DFT results

At the r²SCAN+rVV10 level, amorphous Si69La21Al10 oxide (remark: a learned potential made the glass) shows a harmonic heat capacity (100 K) of 0.223 J/(g K), a harmonic heat capacity (150 K) of 0.334 J/(g K), a harmonic heat capacity (200 K) of 0.424 J/(g K), a harmonic heat capacity (250 K) of 0.498 J/(g K), a harmonic heat capacity (300 K) of 0.560 J/(g K) and a harmonic heat capacity (400 K) of 0.651 J/(g K).

At the r²SCAN+rVV10 level, amorphous Si61Al39 oxide (remark: a learned potential made the glass) shows a harmonic heat capacity (500 K) of 0.986 J/(g K) and a harmonic heat capacity (600 K) of 1.05 J/(g K).

At the r²SCAN+rVV10 level, non-crystalline GeSbSeS (atomic ratio Ge:Sb:Se:S = 7:35:8:50) (remark: a learned potential made the glass) shows a harmonic heat capacity (100 K) of 0.223 J/(g K), a harmonic heat capacity (150 K) of 0.275 J/(g K), a harmonic heat capacity (200 K) of 0.303 J/(g K), a harmonic heat capacity (250 K) of 0.320 J/(g K), a harmonic heat capacity (300 K) of 0.330 J/(g K) and a harmonic heat capacity (400 K) of 0.341 J/(g K).

According to r²SCAN+rVV10, amorphous Si75Al25 oxynitride with 73% N (remark: a learned potential made the glass) has a harmonic heat capacity (100 K) of 0.182 J/(g K), a harmonic heat capacity (150 K) of 0.339 J/(g K), a harmonic heat capacity (200 K) of 0.483 J/(g K), a harmonic heat capacity (250 K) of 0.608 J/(g K), a harmonic heat capacity (300 K) of 0.712 J/(g K) and a harmonic heat capacity (400 K) of 0.868 J/(g K).

According to r²SCAN+rVV10, non-crystalline Y–Al–Hf–O (18 at.% Y, 11.9 at.% Al, 8.4 at.% Hf and 61.7 at.% O) (remark: a learned potential made the glass) has a harmonic heat capacity (100 K) of 0.165 J/(g K), a harmonic heat capacity (150 K) of 0.256 J/(g K), a harmonic heat capacity (200 K) of 0.328 J/(g K), a harmonic heat capacity (250 K) of 0.381 J/(g K), a harmonic heat capacity (300 K) of 0.421 J/(g K) and a harmonic heat capacity (400 K) of 0.472 J/(g K).

At the r²SCAN+rVV10 level, non-crystalline SiCNO (atomic ratio Si:C:N:O = 39:41:13:7, mass density 2.547 g cm⁻³) (remark: a learned potential made the glass) shows a harmonic heat capacity (500 K) of 1.03 J/(g K) and a harmonic heat capacity (600 K) of 1.10 J/(g K).

According to r²SCAN+rVV10, amorphous Nb35Al7Te58 oxide (remark: a learned potential made the glass) has a harmonic heat capacity (100 K) of 0.189 J/(g K), a harmonic heat capacity (150 K) of 0.272 J/(g K), a harmonic heat capacity (200 K) of 0.334 J/(g K), a harmonic heat capacity (250 K) of 0.381 J/(g K), a harmonic heat capacity (300 K) of 0.416 J/(g K) and a harmonic heat capacity (400 K) of 0.462 J/(g K).

At the r²SCAN+rVV10 level, non-crystalline B–Ge–Si–O (25.6 at.% B, 6 at.% Ge, 6 at.% Si and 62.4 at.% O) (remark: a learned potential made the glass) shows a harmonic heat capacity (100 K) of 0.295 J/(g K), a harmonic heat capacity (150 K) of 0.425 J/(g K), a harmonic heat capacity (200 K) of 0.541 J/(g K), a harmonic heat capacity (250 K) of 0.642 J/(g K), a harmonic heat capacity (300 K) of 0.731 J/(g K) and a harmonic heat capacity (400 K) of 0.875 J/(g K).

According to DFT-r2SCAN, a-ZrCuNiNbTi (atomic ratio Zr:Cu:Ni:Nb:Ti = 30:20:20:15:15) (remark: a learned potential made the glass) has a harmonic heat capacity (100 K) of 0.227 J/(g K), a harmonic heat capacity (150 K) of 0.280 J/(g K), a harmonic heat capacity (200 K) of 0.305 J/(g K), a harmonic heat capacity (250 K) of 0.317 J/(g K), a harmonic heat capacity (300 K) of 0.324 J/(g K) and a harmonic heat capacity (400 K) of 0.332 J/(g K).

At the r²SCAN+rVV10 level, non-crystalline Si–Zr–La–O–N (24.8 at.% Si, 7.1 at.% Zr, 5.6 at.% La, 43.1 at.% O and 19.4 at.% N) (remark: a learned potential made the glass) shows a harmonic heat capacity (500 K) of 0.663 J/(g K) and a harmonic heat capacity (600 K) of 0.700 J/(g K).

At the r²SCAN+rVV10 level, non-crystalline In–Hf–O (28.1 at.% In, 9.9 at.% Hf and 62 at.% O) (remark: a learned potential made the glass) shows a harmonic heat capacity (100 K) of 0.148 J/(g K), a harmonic heat capacity (150 K) of 0.215 J/(g K), a harmonic heat capacity (200 K) of 0.265 J/(g K), a harmonic heat capacity (250 K) of 0.302 J/(g K), a harmonic heat capacity (300 K) of 0.328 J/(g K) and a harmonic heat capacity (400 K) of 0.361 J/(g K).

According to r²SCAN+rVV10, non-crystalline Si–Y–O (21.7 at.% Si, 13.9 at.% Y and 64.3 at.% O) (remark: a learned potential made the glass) has a harmonic heat capacity (500 K) of 0.718 J/(g K) and a harmonic heat capacity (600 K) of 0.756 J/(g K).

At the DFT-r2SCAN level, amorphous W60B20N20 (remark: a learned potential made the glass) shows a harmonic heat capacity (500 K) of 0.197 J/(g K) and a harmonic heat capacity (600 K) of 0.203 J/(g K).

According to DFT-r2SCAN, a-TaTiB (atomic ratio Ta:Ti:B = 49:34:17) (remark: a learned potential made the glass) has a harmonic heat capacity (500 K) of 0.223 J/(g K) and a harmonic heat capacity (600 K) of 0.226 J/(g K).

At the r²SCAN+rVV10 level, amorphous In74Si18Sn8 oxide (remark: a learned potential made the glass) shows a harmonic heat capacity (100 K) of 0.173 J/(g K), a harmonic heat capacity (150 K) of 0.251 J/(g K), a harmonic heat capacity (200 K) of 0.312 J/(g K), a harmonic heat capacity (250 K) of 0.357 J/(g K), a harmonic heat capacity (300 K) of 0.391 J/(g K) and a harmonic heat capacity (400 K) of 0.436 J/(g K).

According to r²SCAN+rVV10, amorphous B74H18N8 at 2.446 g/cm³ (remark: a learned potential made the glass; the glass is under strong stress) has a harmonic heat capacity (100 K) of 0.144 J/(g K), a harmonic heat capacity (150 K) of 0.350 J/(g K), a harmonic heat capacity (200 K) of 0.596 J/(g K), a harmonic heat capacity (250 K) of 0.846 J/(g K), a harmonic heat capacity (300 K) of 1.08 J/(g K) and a harmonic heat capacity (400 K) of 1.46 J/(g K).

According to r²SCAN+rVV10, non-crystalline Zr–Ta–Y–O (17 at.% Zr, 11.2 at.% Ta, 3.9 at.% Y and 67.9 at.% O) (remark: a learned potential made the glass) has a harmonic heat capacity (500 K) of 0.443 J/(g K) and a harmonic heat capacity (600 K) of 0.458 J/(g K).

According to r²SCAN+rVV10, amorphous As25Te49Se26 (remark: a learned potential made the glass) has a harmonic heat capacity (100 K) of 0.192 J/(g K), a harmonic heat capacity (150 K) of 0.217 J/(g K), a harmonic heat capacity (200 K) of 0.228 J/(g K), a harmonic heat capacity (250 K) of 0.234 J/(g K), a harmonic heat capacity (300 K) of 0.237 J/(g K) and a harmonic heat capacity (400 K) of 0.240 J/(g K).

At the DFT-r2SCAN level, a-NiZrP (atomic ratio Ni:Zr:P = 83:6:11) (remark: a learned potential made the glass; some cells are partly ordered) shows a harmonic heat capacity (500 K) of 0.417 J/(g K) and a harmonic heat capacity (600 K) of 0.421 J/(g K).

At the r²SCAN+rVV10 level, non-crystalline GeSbSe (atomic ratio Ge:Sb:Se = 25:20:55) (remark: a learned potential made the glass) shows a harmonic heat capacity (500 K) of 0.285 J/(g K) and a harmonic heat capacity (600 K) of 0.287 J/(g K).

According to r²SCAN+rVV10, amorphous Al71Na29 oxide (remark: a learned potential made the glass) has a harmonic heat capacity (500 K) of 1.04 J/(g K) and a harmonic heat capacity (600 K) of 1.09 J/(g K).

At the r²SCAN+rVV10 level, non-crystalline SiC<sub>9</sub> (mass density 3.299 g cm⁻³) (remark: a learned potential made the glass; the glass is under strong stress) shows a harmonic heat capacity (100 K) of 0.0745 J/(g K), a harmonic heat capacity (150 K) of 0.189 J/(g K), a harmonic heat capacity (200 K) of 0.333 J/(g K), a harmonic heat capacity (250 K) of 0.490 J/(g K), a harmonic heat capacity (300 K) of 0.646 J/(g K) and a harmonic heat capacity (400 K) of 0.922 J/(g K).

According to r²SCAN+rVV10, non-crystalline Zr–Ba–Ti–O (21.3 at.% Zr, 12.4 at.% Ba, 3.7 at.% Ti and 62.5 at.% O) (remark: a learned potential made the glass) has a harmonic heat capacity (100 K) of 0.187 J/(g K), a harmonic heat capacity (150 K) of 0.270 J/(g K), a harmonic heat capacity (200 K) of 0.332 J/(g K), a harmonic heat capacity (250 K) of 0.376 J/(g K), a harmonic heat capacity (300 K) of 0.408 J/(g K) and a harmonic heat capacity (400 K) of 0.448 J/(g K).

At the DFT-r2SCAN level, a-CoB (atomic ratio Co:B = 65:35) (remark: a learned potential made the glass) shows a harmonic heat capacity (500 K) of 0.543 J/(g K) and a harmonic heat capacity (600 K) of 0.557 J/(g K).